Simulation summary

When C trapped at a vacancy of Si in Mo3Si [Pm-3n] is calculated with r2SCAN+rVV10 on rescaled r2SCAN geometries (remark: not checked against measurements), the common logarithm of the vacancy content per matrix atom that puts half of the C in C–vacancy complexes at 100 °C is -38.8, the common logarithm of the vacancy content per matrix atom that puts half of the C in C–vacancy complexes at 400 °C is -22.1 and the common logarithm of the vacancy content per matrix atom that puts half of the C in C–vacancy complexes at 800 °C is -14.4.